With HSE06 hybrid DFT, we obtain for the (010) surface of MnGa<sub>2</sub>O<sub>4</sub> [C2/m, #12] (6.0-Å-thick slab) (remark: not the ground state) an electron affinity (EA) of 3.25 eV.
Calculations on the point defect Fe<sub>Ru</sub> in Ta<sub>3</sub>Ru [Pm-3n, #223] (1 in every 8 substituted) with HSE06 hybrid DFT yield a substitution energy of 2.77 eV.
Calculations on Rb<sub>2</sub>MnI<sub>6</sub> [Fm-3m, #225] with DFT (PBEsol) yield an average volume per atom of 37.6 Å3/atom.
Calculations on a (0001) film of TaRu3 (about 9 Å thick) with r2SCAN meta-GGA yield a DOS near E<sub>F</sub> (about ±0.2 eV) of 0.843 states/eV per atom.
With r2SCAN meta-GGA, we obtain for L12 PtCu<sub>3</sub> a lattice constant a of 3.689 angstrom. Measurements on it find a = 3.682 Å (ordered Cu3Au type).
Calculations on PtK$_{2}$RbO$_{4}$ [I$\bar{4}$m2, no. 119] with r2SCAN meta-GGA yield a lattice constant a of 6.363 angstrom, a lattice parameter c of 7.180 angstrom, a density of 4.830 g/cm3, an average nearest-neighbour interatomic distance of 2.228 angstrom and a separation of the closest pair of atoms of 1.880 angstrom.
Calculations on NbCo<sub>3</sub>Al<sub>2</sub> [P4/mmm, #123] with r2SCAN+rVV10 yield a DOS near E<sub>F</sub> (about ±0.4 eV) of 0.515 states/eV per atom.
Calculations on CaTi2In4 [I4/mmm] with HSE06 hybrid DFT yield an elastic constant C<sub>33</sub> of 130.2 GPa, an elastic constant C<sub>44</sub> of 41.62 GPa, a highest zone-center phonon frequency of the computed cell of 204.6 cm^-1, a Poisson's ratio (Hill) of 0.263, a longitudinal acoustic velocity (polycrystalline average) of 4.543 km/s and an aggregate shear-wave velocity V<sub>S</sub> of 2.577 km/s.
With r2SCAN meta-GGA, we obtain for the point defect As<sub>S</sub> (next to 1 Mn and 2 Nb) in a sheet of NbMn<sub>2</sub>S<sub>6</sub> (1 in every 18 substituted) a lattice constant a of 3.368 angstrom, a unit-cell edge length b of 17.39 angstrom, a thickness between the outermost atoms of 3.231 angstrom, a mean dopant–neighbour distance over the 3 closest atoms of 2.568 angstrom and a relative change in area per atom of 0.578 %.
With PET-OMAD-S (machine-learned potential), we obtain for Sr<sub>3</sub>Mg<sub>2</sub>Au<sub>3</sub>Sn [Amm2, #38] a formation energy per atom of -0.63 eV per atom.
With BEEF-vdW, we obtain for Cd substituting for Bi in La2BiO2 [I4/mmm] (1 in 5) a DOS near E<sub>F</sub> (about ±0.4 eV) of 0.233 states/eV per atom.
Calculations on the point defect Si<sub>P</sub> (site 2 of 3) in AlB<sub>6</sub>N<sub>4</sub>P<sub>3</sub> [R3m, #160] (with 11.1% silicon) with DFT (PBEsol) yield a DOS near E<sub>F</sub> (about ±0.4 eV) of 0.057 states/eV per atom.
With LDA+U, we obtain for the (110) surface of Rb<sub>2</sub>VF<sub>2</sub>Cl<sub>4</sub> [C2/m, #12] (5.6-Å-thick slab) a largest single-site spin moment (m<sub>max</sub>) of 1.014 μB.
With r2SCAN meta-GGA, we obtain for Ge<sub>2</sub>Si<sub>5</sub>C [I-4, #82] a lattice constant a of 5.225 angstrom, a lattice parameter c of 10.32 angstrom, a density of 3.510 g/cm3, an average nearest-neighbour interatomic distance of 2.107 angstrom and a mean nearest-neighbour (NN) distance of germanium for a coordination number of 4 of 2.400 angstrom.
Calculations on VMnRuZn [F-43m, #216] with DFT (PBEsol) (remark: doubtful) yield a DOS near E<sub>F</sub> (about ±0.4 eV) of 0.709 states/eV per atom, a spin polarization near E<sub>F</sub> of -65.75 % and a largest single-site spin moment (m<sub>max</sub>) of 2.269 μB.
With DFT (PBEsol), we obtain for the point defect Cr<sub>Au</sub> in delta-AuSn [P6<sub>3</sub>/mmc, #194] (1 in every 16 substituted) a spin polarization near E<sub>F</sub> of -3.77 % and a largest single-site spin moment (m<sub>max</sub>) of 3.232 μB.
Calculations on ordered Nb<sub>0.5</sub>Ta<sub>1.5</sub>C [C2/m, #12] with r2SCAN meta-GGA yield a lattice constant a of 9.906 angstrom, a unit-cell edge length b of 6.240 angstrom, a lattice parameter c of 7.325 angstrom, a density of 13.13 g/cm3, an average nearest-neighbour interatomic distance of 2.192 angstrom and a lattice angle β of the conventional cell of 132.5 °.
Calculations on the point defect Sn<sub>Ga</sub> (site 1 of 2) in Ga<sub>3</sub>Al<sub>4</sub>As<sub>7</sub> [I-4m2, #119] (1 in every 6 substituted) with HSE06 hybrid DFT (remark: doubtful: it includes the strain energy of another functional's geometry) yield a substitution energy of 1.90 eV.
With WC, we obtain for the point defect V<sub>Ga</sub><sup>0</sup> (site 4 of 6) in ordered GaAs<sub>0.25</sub>Sb<sub>0.75</sub> [Cm, #8] (32-atom supercell, elemental reference states) (remark: doubtful: it includes the strain energy of another functional's geometry) a defect formation enthalpy ΔH<sub>f</sub> of 2.02 eV.
Calculations on the (100) surface of Ba<sub>2</sub>TbNbO<sub>6</sub> [I4/m, #87] (8.9-Å-thick slab) with HSE06 hybrid DFT (remark: doubtful) yield a calculated energy band gap of 3.85 eV.
With r2SCAN meta-GGA, we obtain for the (100) surface of Pb<sub>4</sub>CdS<sub>3</sub>Se<sub>2</sub> [I4mm, #107] (8.4-Å-thick slab) an average nearest-neighbour interatomic distance of 2.731 angstrom, a film thickness t from the outermost nuclear positions of 7.786 angstrom and a separation of the closest pair of atoms of 2.514 angstrom.
Calculations on NaAsS<sub>2</sub> [C2/c, #15] with r2SCAN meta-GGA yield a formation energy per atom of -0.71 eV per atom.
Calculations on IrPdPtAgO<sub>6</sub> [R3, #146] with DFT (PBEsol) yield an average volume per atom of 11.6 Å3/atom.
Calculations on Ce substituting for W in NiWO4 [P2/c] (1 in 4) with DFT (PBEsol) (remark: not the ground state; doubtful) yield a substitution energy of -0.89 eV.